DFT results

GGA-PBE predicts that Ga8P5N3 (No. 119) has an energy of mixing from GaN and GaP in the F-43m structure of 209.0 meV/atom.
GGA-PBEsol predicts that the AgCuSn (100) surface (No. 139) (4.1 Å film) has a surface energy of 0.9 J/m².
r²SCAN gives Cu6GaSn (No. 187) a density of states within about 0.4 eV of the Fermi level of 0.271 states/eV per atom.
GGA-PBE predicts that a sheet of ScSbS3 (remark: doubtful) has an electron affinity of 5.2 eV.